DFT (r2SCAN) predicts that Al5Pd4Y2 [Fmmm, No. 69] has an absorptive part of the interband relative permittivity at 0.5 eV of 71, an absorptive part of the interband relative permittivity at 0.75 eV of 44, an absorptive part of the interband relative permittivity at 1 eV of 38, an absorptive part of the interband relative permittivity at 1.25 eV of 28, an absorptive part of the interband relative permittivity at 1.5 eV of 25 and an absorptive part of the interband relative permittivity at 2 eV of 16.
DFT (r2SCAN) gives SnYGe [Cmcm, No. 63] an absorptive part of the interband relative permittivity at 3 eV of 17 and an absorptive part of the interband relative permittivity at 5 eV of 9.1.